Simulation summary

Experiment gives ZrC0.75 (alloy, Fm-3m) a resistivity of 130.2 μΩ cm (polycrystal, 298 K, pressed and sintered).
Q: What does r2SCAN give for Zr₄C₃ (space group C2/m, monoclinic)?
A: The intrinsic resistivity at 300 K is 30 μΩ cm.

Task: estimate the PBEsol with spin–orbit coupling result for Hf₂ZrC₂ (space group R3̄m, rhombohedral).
Answer: intrinsic resistivity at 300 K 21 μΩ cm

Task: estimate the r2SCAN result for ScAg2 (space group I4/mmm).
Answer: intrinsic resistivity at 300 K 9 μΩ cm

Q: What does r2SCAN give for Ni₃Ge₂ (space group Pmma, orthorhombic)?
A: The intrinsic resistivity at 300 K is 25 μΩ cm.

Q: What does PBEsol give for MnRh₄ (space group I4/m, tetragonal)?
A: The intrinsic resistivity at 300 K is 24 μΩ cm.

Task: estimate the r2SCAN result for MgAg2Zn (space group Fm-3m).
Answer: intrinsic resistivity at 300 K 5 μΩ cm

Q: What does r2SCAN give for Hf2TiN (space group Immm)?
A: The intrinsic resistivity at 300 K is 28 μΩ cm.

Task: estimate the PBEsol result for HfMn₂Al₅ (space group I4/mmm, tetragonal).
Answer: intrinsic resistivity at 300 K 23 μΩ cm

Task: estimate the r2SCAN result for TmCu2In (space group Fm-3m).
Answer: intrinsic resistivity at 300 K 15 μΩ cm

Task: estimate the r2SCAN result for Zr3O (space group R-3c).
Answer: intrinsic resistivity at 300 K 57 μΩ cm

Q: What does PBEsol with spin–orbit coupling give for Ba2TaO4 (space group I4/mmm)?
A: The intrinsic resistivity at 300 K is 36 μΩ cm.

Experimentally, TiC (Fm-3m) has a resistivity of 68 μΩ cm (cubic (A1)).
Task: estimate the r2SCAN result for rock-salt titanium monocarbide (space group Fm3̄m, cubic).
Answer: intrinsic resistivity at 300 K 12 μΩ cm